{"formula": "the reaction Mo(NH3)* → Mo* + NH3* on Mo/N-terminated β-Mo2N(001)", "xc": "rev-vdW-DF2", "stretched Mo-N bond length in the TS geometry (bond breaking) [angstrom]": 2.62, "TS imaginary mode frequency with a frozen slab (absolute value) [cm⁻¹]": 167, "Q_ads^TS (Bader, net) [e]": 0.01, "change in forward activation energy on including zero-point energy [eV]": -0.04}